Formula, Space group, System, Functional, Remark, Result
aqueous reaction with reactants HCl and In(OH)₂(SbH₂)(H₂O) and products InCl(OH)₂(H₂O) and SbH₃, -, "1 M undissociated species in pure water, implicit solvent only", PBE0-D3(BJ)/SMD//B3LYP-D4, checked against only a few measurements, reaction free energy at 25 °C -27.2 kJ mol⁻¹
a free-standing (110) film of 4 cation layers cut from tetragonal (P42/nmc) ZrO2, -, "indexed on a 3.6 × 3.6 × 5.2 Å cell, with 2 × (O replaced by 2 F) on each face per 26 Å² cell", LDA on r2SCAN+rVV10 geometries, "not checked against measurements; the film left that phase as it relaxed, and what it became depends on the search; the bare film was held to its symmetry", "reaction energy relative to the bare film per O replaced by 2 F, consuming HF and releasing H₂O (negative if favorable) -3.239 eV"
(213̄3) twin boundary of WC-structured TaN, -, -, RPBE, not checked against measurements; a lower structure may exist, GB energy 2.679 J m-2
TlCu2Se2, I4/mmm, r2SCAN structure, r2SCAN + Boltzmann transport with a constant relaxation time, this method missed its lab check on Hall coefficients for a constant mean free path; so anisotropic that a polycrystal's value can lie far from the mean, "normal Hall coefficient at 295 K (low field along a, negative for n-type conduction) 0.410 ×10⁻¹⁰ m³/C; ordinary Hall coefficient R0 in the low-field limit (T = 295 K, H ∥ c, negative for electrons) 1.83 ×10⁻¹⁰ m³/C; 295 K ordinary Hall coeff. (low field, avg. over directions, − for electrons, + for holes) 0.884 ×10⁻¹⁰ m³/C"
wurtzite zinc monoxide, #186, "interstitial Mn atom, using elemental reference phases for the atomic chemical potentials", r2SCAN with HSE06 band edges, a lower state may be missing; not checked against measurements, midgap formation energy 0.02 eV; q minimizing the formation energy E_f(q) at EF = Eg/2 above the VBM 2 e
amorphous SiO2 with 4.1 OH per nm², -, "bis(ethylcyclopentadienyl)ruthenium adsorbed on a full inhibitor layer of (diethylamino)trimethylsilane (bound by SiMe3(NEt2) + H* → SiC3H9* + C4H11N; 2.8 per nm²), 1.45 nm² cell", optB88-vdW//r2SCAN+rVV10, not checked against measurements; one patch of a glass that a learned potential made; the slab has a lower form, molecular ΔE_ads (negative for binding) -0.86 eV
polar orthorhombic (Pca21) HfO2, -, "(101) film at +3% biaxial strain, single domain, axis 1 the long one and 3 along the polarization as counted from fluorite", r2SCAN+rVV10, not checked against measurements, C11 250 GPa; C22 387 GPa; C33 377 GPa; C23 101 GPa; C13 53 GPa; C12 63 GPa
gaseous GaMe3(C2H4)⁺, -, "doublet, cation of: (ethylene)trimethylgallium", ωB97X-D3(BJ), -, max Hirshfeld ρ_spin on one CH₃ ligand 0.75; Hirshfeld spin population on the ethylene ligand 0.01
phenol adsorbed on bare RuAl(110), -, associative (non-dissociative) adsorption at 1.00 nm⁻², r2SCAN+rVV10, this method missed its lab check, adsorption energy (negative if bound) -1.89 eV
the reaction CCHCH2CCCHCHC* → CCH2CHC* + CCHCHC* on Rh(211), -, -, optB88-vdW//rev-vdW-DF2, the same calculation in rev-vdW-DF2 missed its lab check, "forward barrier Ea,fwd, referenced to the adsorbed reactant 1.69 eV"
amorphous As₂Se₃ with one added Ag atom, -, "defect charge 0, energetically preferred site of each cell, arithmetic mean over cells", r²SCAN, not checked against measurements; a learned potential made the glass; charge or spin leaves the guest in some cells; the guest binds to a flaw of the glass in some cells, solution energy with respect to elemental bulk Ag 0.31 eV; solution energy with a gas-phase Ag atom as reference -2.56 eV
bare Cu(111) surface, -, "MoCl5 adsorbed on a full inhibitor layer of 3-hexyne (bound by hexyne → C6H9* + ½ H2; 2.7 per nm²), supercell area of 1.48 nm²", rev-vdW-DF2//r2SCAN+rVV10, not checked against measurements, molecular ΔE_ads (negative for binding) -1.51 eV
Al(CH₃)₃I adsorbed on the (110) facet of Al₃Ti with Al as the terminating layer, -, -, rev-vdW-DF2, this method missed its lab check, "formation energy referenced to solid Al and gas-phase CH₄, HI and H₂ -0.14 eV"
amorphous WO₃ with 4.1 × 10¹⁴ OH/cm² (model of W native oxide), -, "reaction O-H* + HfCp2Cl2 → O-Hf(C5H5)2Cl* + HCl (HfCp2Cl2 = dichlorobis(cyclopentadienyl)hafnium), 1.46 nm² slab cell, gas phase at 10 Pa", transition-state theory on r2SCAN+rVV10, not checked against measurements; a structure isn't fully relaxed; one patch of a glass that a learned potential made, "Arrhenius activation energy for desorption of the gaseous product at 250 °C 0.50 eV; log10 of the pre-exponential of the product desorption step in s⁻¹ at 250 °C 15.3; 250 °C desorption rate constant of the gaseous product, as log10(k/s⁻¹) 10.5"
pristine (010) facet of Pnma NiSi (smallest lattice constant b), -, "I atom (bonded to Si, and to Si of the surface) of intact adsorbed SiH2I2, areal coverage of 0.89 per square nanometer", r2SCAN ΔSCF on r2SCAN+rVV10 geometries, "its lab check passed, but had no case like this; the thin slab distorts; the surface is metastable, as it has a lower form; partly dissociated, with a bond stretched by over 18%; at best metastable, as a reacted form is lower", "EB(I 3d5/2) (EF = 0, calibrated to one experimental line) 619.89 eV"
4H-SiC, P63mc, "Ba on Si's site, 4H polytype, quasi-cubic (k) Si site, charge -2", r2SCAN + T-matrix, not checked against measurements; the defect's scattering is probably a little low; a weak resonance can come from the cell's size, resonance frequency for phonon scattering 3.0 THz
free pair of neutral sulfur and niobium atoms, -, "projectile: Nb, target: S at rest, energy: lab frame, scattering: classical, potential: repulsive part, state: lowest found", scalar-relativistic r2SCAN, not checked against measurements, nuclear stopping cross-section εn at an incident energy of 390 eV 578 eV Å²; nuclear stopping cross-section εn at an incident energy of 1169 eV 1060 eV Å²; nuclear stopping cross-section εn at an incident energy of 3898 eV 1740 eV Å²; nuclear stopping cross-section εn at an incident energy of 11694 eV 2510 eV Å²
the reaction Sc(CH3NCH2)(N(CH3)2)2* → Sc(N(CH3)2)2* + CH3NCH2* on Al/Sc-terminated Al3Sc(111), -, -, optB88-vdW//rev-vdW-DF2, the same calculation in rev-vdW-DF2 missed its lab check, "forward barrier Ea,fwd, referenced to the adsorbed reactant 0.44 eV"
β-Si₃N₄(0001) surface terminated with 6.0 NH₂ and 6.0 NH per nm², -, "gain peak (mostly the antisymmetric C-H stretch of CH3 bonded to O; the lower in wavenumber of 2 such) in the infrared difference spectrum (after less before, reacting groups only, field normal to the surface, 20 cm-1 line width) of the step N-H* + Hf(MeCp)2Me(OMe) → N-Hf(MeCp)2(OMe)* + CH4, simulation cell of 1.5 nm²", r2SCAN+rVV10, such values missed their lab check in r2SCAN+rVV10; the product may have lower forms, harmonic vibrational frequency 3009 cm-1
free-standing (110) slab of nonpolar orthorhombic (Pbcn) Hf₀.₅Zr₀.₅O₂ with 6 cation layers, -, "Miller indices referred to a 5.0 × 5.7 × 5.2 Å cell, alternating Hf and Zr planes, clean surface", r2SCAN+rVV10, not checked against measurements; the k-mesh can miss a band edge, E_vac − E_VBM averaged over both surfaces 6.65 eV; mean of the top- and bottom-surface EAs 2.10 eV; calculated energy gap (counting any surface states) 4.55 eV
gas-phase reaction [GaH2(OMe)]2 → 2 GaH2(OMe), -, -, ωB97M(2)//PBE0-D3(BJ), not checked against measurements, enthalpy of dissociation at 298 K 189.1 kJ mol⁻¹
Ti(NH)Br* + H* → Ti(NH)* + HBr* on TiN(100) (N/Ti termination), -, -, harmonic transition-state theory on r2SCAN+rVV10//rev-vdW-DF2, "the same calculation in rev-vdW-DF2 missed its lab check on barriers; freeing the products takes more than this barrier; only an estimate, as no saddle converged; a reactant or product has no intact minimum", "log10 of the forward rate coefficient in s⁻¹ per surface site at 200 °C, for unit coverages of the reactants -20.0; log10 of the forward rate coefficient in s⁻¹ per surface site at 300 °C, for unit coverages of the reactants -14.0; log10 of the forward rate coefficient in s⁻¹ per surface site at 400 °C, for unit coverages of the reactants -9.8"
rutile TiO2, P42/mnm, "Sr on Ti's site, in the growth that favours it most, with chemical potentials relative to the elements of -6.2 eV for Sr and -7.76 eV for Ti", r2SCAN with HSE06 band edges, not converged with the cell's size; not checked against measurements, ΔEf(q = 0) with the Fermi energy at the VBM 6.38 eV; ΔEf(q = -2) with the Fermi energy at the VBM 6.76 eV; midgap formation energy 3.38 eV
"HF-modified H:Si₀.₅Ge₀.₅(100)-(2×1) (0.8 added HF/nm², originally one H per dimer atom)", -, "recoil ejection of H from the surface, hydrogen at the very top of the slab, attached through 1 H–Ge bond, recoiling perpendicularly outward, 0 K, 1.22 nm² cell", RPBE on r2SCAN geometries, not checked against measurements, unrelaxed removal energy of neutral H (all atoms fixed) 2.95 eV
gas-phase ligand exchange Pt(MeCp)(CH3)3 + AlH(CH3)2 → PtH(MeCp)(CH3)2 + Al(CH3)3, -, -, ωB97X-D3(BJ), -, relative entropy ΔS of the singlet TS in step 1 of 2 at 298 K and 1 bar (separated reactants as zero) -210.5 J/(mol K); ΔE_ZPE (separated reactants → transition state of singlet step 1 of 2) 8.9 kJ mol⁻¹
amorphous gallium-zinc oxide (1:5 Ga:Zn), -, "Ga atom (neighbours O at 1.80, 1.83 and 1.89 Å; nearest metal Ga at 2.67 Å; 1.67 Å from the defect) with the most spin in its sphere at an O vacancy (charge +1; the missing O was bonded to 2 Ga and 1 Zn; nearest metals Ga at 1.4 Å, Ga at 1.7 Å, Zn at 2.6 Å, Zn at 3.1 Å and Zn at 3.2 Å)", LAK on r2SCAN geometries, not checked against measurements; a learned potential made the glass; the structure isn't a minimum in HSE06; the isotropic part lacks core polarization; this form is never the stable one in HSE06, ⁶⁹Ga Fermi-contact hyperfine constant 787 MHz; ⁶⁹Ga principal HFCC (smallest in magnitude) 719 MHz; principal ⁶⁹Ga hyperfine coupling constant of intermediate magnitude 720 MHz; principal value of A(⁶⁹Ga) with the largest magnitude 922 MHz
non-crystalline In–Ga–Zn oxide with [In]:[Ga]:[Zn] = 3:2:1, -, "Ga atom (bonded to 4 O; 3.36 Å from the defect) at an O vacancy holding one H (charge +1; as H on metal; the missing O was bonded to 2 In and 2 Ga; nearest metals In at 2.0 Å, Ga at 2.3 Å, In at 2.3 Å, Ga at 2.4 Å and In at 2.9 Å)", r²SCAN, such values missed their lab check; a learned potential made the glass, ⁷¹Ga QCC (C_Q) 24.3 MHz; electric field gradient asymmetry parameter 0.27
gas-phase EI fragmentation GeH₂(CF₃) + e⁻ → [GeH(CF₃)]⁺ + H + 2e⁻, -, -, PBE0-D3(BJ)//ωB97X-D3(BJ), not checked against measurements, minimum energy thermochemically required for the reaction at 0 K 11.61 eV
the second transition state in the aqueous cleavage of the Si-O bond of SiF3-OPO(OH)2 (a cluster model of phosphosilicate glass) by acid hydrolysis with H3O⁺, -, "3 further explicit waters, etchant at 1 mol/L, associative path; at this point: 2 H transfers", ωB97M-V/SMD//B3LYP-D4, -, WBI(Si–O_leaving) 0.53; intrinsic atomic orbital (IAO) charge on the Si center 2.06 e; IAO partial charge of the leaving oxygen atom -0.98 e
a single H adatom on Pt(111), -, -, r2SCAN+rVV10, this method missed its lab check on barriers; the program warned about an electronic state, "ΔE_hop, easy direction 0.089 eV"
zircon-type hafnium(IV) silicate, -, "N incorporated on the O sublattice neighboring an interstitial H atom, charge 0, C1 symmetry, local vibrational mode: the 3rd highest of 3, a bend or wag of H across its bond to N, in a phonon gap", HSE06 at r2SCAN's lattice, "its lab check passed, but had no case like this", harmonic frequency 801 cm-1
low-density amorphous InGaZnO₄ (4.75 g/cm³), -, "O atom (bonded to 2 In and 2 Zn; 3.84 Å from the defect) at an O vacancy (charge 0; the missing O was bonded to 2 In, 1 Ga and 1 Zn; nearest metals Zn at 1.8 Å, Ga at 1.9 Å, In at 2.6 Å, In at 2.6 Å and Ga at 3.3 Å)", r²SCAN, not checked against measurements; a learned potential made the glass; with the core hole its sign may differ, "initial-state chemical shift of the O 1s binding energy from its mean in the defect-free film -0.23 eV; initial-state contribution to the O 1s binding energy shift, referenced to the same atom with no defect present -0.04 eV"